Calculated properties

formula; symmetry; functional; volume [Å³/atom]
Co3Cu4; Imm2; PET-OMat-S (machine-learned potential); 11.4
Mn3In2Al; P2/m; PBEsol; 15.1